Computed values

DFT (PBEsol) predicts that RbAgH2Cl4 (I222) has a CBM effective mass of 0.45 m0.
AM05 gives Sr$_4$ZnIn (P4/mmm) (remark: without LO-TO splitting) an ω$_{max}$(Γ) of 119 cm-1.